{"formula": "γ′-TaCo3", "xc": "r²SCAN", "cell length a [angstrom]": 3.602, "experimental value": "a = 3.61 Å (α cP4)"}
{"formula": "rhombohedral Y8As4PSe3", "sg": "R-3m", "case": "neutral O at an interstitial site (O_i), 32-atom cell, from the pure elements", "xc": "r2SCAN+rVV10", "defect formation enthalpy ΔH_f [eV]": -3.30}
{"formula": "K2BaTa3O9", "sg": "P-3m1", "case": "Zr substituting for Ta (site 2 of 2), 1 in 6", "xc": "r²SCAN", "energy of substitution [eV]": -1.94}
{"formula": "HgBiAs", "case": "(11-20) film, about 8 Å thick, with Cd for the outermost Hg", "xc": "HSE06", "E_vac − E_VBM [eV]": 4.15}